α-cristobalite SiO$_{2}$(101) surface with 4.9 single silanol groups per nm², band of the rock of CH2 bonded to C and N (mixed with the skeletal bend at CH2 bonded to two C; the 4th highest in wavenumber of 4 such; one mode per cell) at the reacting site after the step O-H* + SiMe3(NC4H8) → O-SiMe2(NC4H8)* + CH4, A$_{cell}$ = 1.6 nm² | r2SCAN+rVV10 (remark: not checked against measurements; the product may have lower forms) | infrared intensity (per cell, field normal to the surface) 0.4 km/mol